DFT results

With GGA-PBEsol, we obtain for a 2D sheet of GeBi$_2$Te$_4$ a mean electron effective mass of 0.10 electron masses.
With GGA-PBEsol, we obtain for trigonal WVN$_2$ [No. 156] a density of states within about 0.2 eV of the Fermi level of 0.684 states/eV per atom, a mean Fermi velocity of 2.279 10⁵ m/s, a spin polarisation near the Fermi level of 37.26 % and a largest spin moment on one atom of 0.491 μB.